First-principles data

crystal, case, method, remark, "log10 of the equilibrium fractional coverage by the intact molecule, ignoring reactions (250 °C)"
amorphous SiO2 with 4.1 OH per nm², "SiH2I2 adsorbed, 1.45 nm² cell, gas at 10 Pa", transition-state theory on r2SCAN+rVV10, not checked against measurements; one patch of a glass that a learned potential made; the slab has a lower form, -6.9